{"formula": "CuPdCa2P2", "sg": "P-6m2, no. 187", "xc": "MACE-MPA-0 (machine-learned potential)", "formation energy [eV/atom]": -0.93}
{"formula": "ZnAgNaS2", "sg": "P3m1, no. 156", "xc": "DFT (LDA)", "remark": "doubtful: it includes the strain energy of another functional's geometry", "formation energy [eV/atom]": -0.64}
{"formula": "HgCd2Mg3Se6", "sg": "P3m1, no. 156", "xc": "DFT (LDA)", "remark": "doubtful: it includes the strain energy of another functional's geometry", "formation energy [eV/atom]": -0.82}
{"formula": "SnAg5", "sg": "P-62m, no. 189", "xc": "DFT-r2SCAN", "formation energy [eV/atom]": 0.02}
{"formula": "Ta2GeSi3", "sg": "C2, no. 5", "xc": "DFT (LDA)", "remark": "doubtful: it includes the strain energy of another functional's geometry", "formation energy [eV/atom]": -0.44}
{"formula": "CaTiCu2", "sg": "P4/mmm", "xc": "DFT-PBEsol", "formation energy [eV/atom]": 0.00}
{"formula": "Ir3Fe", "sg": "P2/m, no. 10", "xc": "DFT-HSE06", "formation energy [eV/atom]": -0.18}
{"formula": "PtCoCa8", "sg": "Fm-3m, no. 225", "xc": "DFT-r2SCAN", "formation energy [eV/atom]": -0.12}
{"formula": "In3Ir2", "sg": "P-3m1, no. 164", "xc": "RPA@r²SCAN", "formation energy [eV/atom]": -0.20}
{"formula": "CuZnHf2", "sg": "P4/mmm, no. 123", "xc": "DFT-HSE06", "remark": "doubtful: it includes the strain energy of another functional's geometry", "formation energy [eV/atom]": -0.09}
{"formula": "GaAlIn2Se4", "sg": "P1, no. 1", "xc": "PBEsol+D3(BJ)", "remark": "doubtful: it includes the strain energy of another functional's geometry", "formation energy [eV/atom]": -0.43}
{"formula": "AlNi2Sr", "sg": "R-3m, no. 166", "xc": "DFT-HSE06", "formation energy [eV/atom]": -0.33}